UO2(SeO3) (uranyl selenite) in #11; r²SCAN+rVV10; formation energy: -2.23 eV/atom; vs experimental value: formation enthalpy = -1522.2 kJ/mol, or -2.2538 eV/atom (298.15 K)
Ca9Fe2N8 in #12; HSE06; theoretical least direct gap: 0.37 eV
IrPO4 in #63; r²SCAN+rVV10; shear modulus: 76 GPa; Young's modulus: 196 GPa
CsPd2Pt4Si4 (001) surface in #139; r²SCAN; surface energy: 0.29 J/m2
Na2ScIO6 in #148; HSE06; theoretical least direct gap: 4.38 eV; theoretical band gap with spin-orbit coupling: 4.29 eV
KB2C4N2 in P-6m2; r²SCAN; net magnetic moment: 0.00 μB/atom
CsAl3Sb2Te2 in I-4m2, (001) surface; r²SCAN+rVV10; semilocal ionisation energy: 1.73 eV; semilocal electron affinity: 0.26 eV
In4TiO4 (121) surface in #82; r²SCAN+rVV10; surface energy: 0.35 J/m2
trigonal potassium hexafluorogermanate; r²SCAN; net magnetic moment: 0.00 μB/atom
scandium aluminate perovskite (121) surface; r²SCAN; surface energy: 1.67 J/m2
RbAgThTeS2 in #63, spin-restricted; r²SCAN+rVV10; formation energy: -1.46 eV/atom
InGa15N16 in #217; r²SCAN; formation energy: -0.60 eV/atom
CaAl2SiC3 in #186; r²SCAN; density: 3.11 g/cm³; energy above competing phases: 90 meV/atom; cohesive energy: 5.50 eV/atom
LiMgSbO4 in I-4; r²SCAN0; formation energy: -2.18 eV/atom
SnO2 (tin dioxide) in #60; the study of doping limits (r²SCAN, against HSE06's band edges); p-type doping limit above the valence-band top: 1.01 eV; n-type doping limit below the conduction-band bottom: -2.43 eV
La2CuAu3 in Imm2; r²SCAN; formation energy: -0.75 eV/atom
ErPt in #63; r²SCAN (remark: 4f moments left out); net magnetic moment: 0.00 μB/atom
NaCuZnTe2 in #156; r²SCAN; density: 5.26 g/cm³; cohesive energy: 2.75 eV/atom
NiCu8Ge3 in #173; r²SCAN; volume: 12.8 Å³/atom
Sc3Zr4Ir4Cu3Sn3Sb4 in C2, (20-3) surface; r²SCAN (remark: may be polar); surface energy: 1.70 J/m2
KLaTa2O7 in #91; PBEsol; net magnetic moment: 0.00 μB/atom
CsSc6Sb2Te7 in #162; r²SCAN+rVV10; formation energy: -1.31 eV/atom
MgCr3N4 in #11; r²SCAN; net magnetic moment: 0.00 μB/atom
ZnPdF6 (01-12) surface in #148; r²SCAN+rVV10; semilocal ionisation energy: 9.67 eV; semilocal electron affinity: 7.47 eV